the gas-phase reaction LaCp2(SiMe3) → LaCp2 + SiMe3
functional: a collision-limit estimate on CCSD(T)//PBE0-D3(BJ)
remark: not checked against measurements; a large T1 diagnostic
log10 of an upper bound on the high-pressure rate constant in s⁻¹ (200 °C): -7.9
log10 of an upper bound on the high-pressure rate constant in s⁻¹ (300 °C): -3.3
log10 of an upper bound on the high-pressure rate constant in s⁻¹ (400 °C): 0.0

amorphous-phase In2O3, In atom (bonded to 5 O; to 6 O without the defect; 3.03 Å from the defect) at an O vacancy (charge +2; the missing O was bonded to 4 In; nearest metals In at 1.9 Å, In at 2.3 Å, In at 2.6 Å, In at 2.8 Å and In at 3.0 Å)
functional: r²SCAN
remark: such values missed their lab check, which had only other elements; a learned potential made the glass
quadrupole coupling C_Q of ¹¹⁵In: 190 MHz
field-gradient asymmetry η: 0.63

Ga2NiY in Cmcm, r2SCAN-optimized geometry with lattice parameters a < c < b
functional: HSE06 + Boltzmann transport with a constant relaxation time
remark: the same calculation in r2SCAN missed its lab check on Hall coefficients for a constant mean free path; so anisotropic that a polycrystal's value can lie far from the mean
ordinary weak-field Hall coefficient at 295 K (negative if electron-like) (field along a): 0.752 ×10⁻¹⁰ m³/C
ordinary weak-field Hall coefficient at 295 K (negative if electron-like) (field along b): 3.70 ×10⁻¹⁰ m³/C
ordinary weak-field Hall coefficient at 295 K (negative if electron-like) (field along c): 3.82 ×10⁻¹⁰ m³/C
ordinary weak-field Hall coefficient at 295 K (negative if electron-like) (averaged over directions): 2.76 ×10⁻¹⁰ m³/C

the gas-phase ion-pair formation e⁻ + MoCl(NCMe)2 → Mo(NCMe)2⁺ + Cl⁻ + e⁻, NCMe: acetonitrile
functional: r2SCAN-D4//ωB97X-D3(BJ)
remark: not checked against measurements
thermochemical threshold energy at 0 K: 4.85 eV

F on O's site in amorphous In-Ga-Zn oxide (In:Ga:Zn = 2:1:1), at an O site originally bonded to Zn at 1.94 Å, In at 2.12 Å, In at 2.14 Å, In at 2.19 Å, Fermi level at the conduction band minimum, against ½F2 and ½O2
functional: DD-PBE0
remark: a learned potential made the glass; not checked against measurements; one site in one model
formation energy (charge +1): -0.28 eV

gas-phase dissociative electron attachment e⁻ + SiMe3(NiPr2) → SiMe2(NiPr2) + CH3⁻
functional: ωB97M-V//ωB97X-D3(BJ)
remark: not checked against measurements
thermochemical threshold energy at 0 K: 3.89 eV

low-density non-crystalline InGaZnO4 (mass density 4.75 g/cm³), Zn atom (neighbours O at 1.86, 1.88 and 2.02 Å; H at 1.65 Å; nearest metal Ga at 3.06 Å; 1.65 Å from the defect) at interstitial H (charge 0; as H on metal; nearest metals Zn at 1.6 Å, In at 2.1 Å, Zn at 3.2 Å, In at 3.5 Å and Ga at 3.6 Å)
functional: HSE06 on r2SCAN geometries
remark: a learned potential made the glass; the structure isn't a minimum in HSE06; the isotropic part lacks core polarization; this form is never the stable one in HSE06
isotropic ⁶⁷Zn hyperfine coupling: -92.0 MHz
principal ⁶⁷Zn hyperfine value (smallest in size): -75.0 MHz
principal ⁶⁷Zn hyperfine value (middle in size): -86.0 MHz
principal ⁶⁷Zn hyperfine value (largest in size): -115 MHz

the gas-phase dissociative ionization e⁻ + Hf(NMe2)(OH)2 → Hf(OH)2 + NMe2⁺ + 2 e⁻
functional: r2SCAN-D4//ωB97X-D3(BJ)
remark: not checked against measurements; a ground state's spin is unsure; the ion is taken intact, though it has a lower isomer
thermochemical threshold energy at 0 K: 12.73 eV